Simulation summary

Calculations on In$_{2}$Sc$_{2}$YN$_{5}$ in P$\bar{1}$ with GGA-PBEsol yield a volume of 12 Å³/atom.

With vdW-DF-cx, we obtain for InGa$_{4}$As$_{2}$Sb$_{3}$ in R3m a calculated band gap of 0.0 eV.

Calculations on Cu$_{2}$Ni in Fm$\bar{3}$m with LAK yield a volume of 14 Å³/atom.

Calculations on rock-salt YSe in Fm$\bar{3}$m (+2.4% equibiaxial strain in (001), other strain components zero) with WC yield a density of states within about 0.2 eV of the Fermi level of 0.546 states/eV per atom and a mean Fermi velocity of 7.675 10⁵ m/s.